Task: estimate the r²SCAN+rVV10 result for PbSi5Se8 in C2/m.
Answer: enthalpy of formation -0.17 eV per atom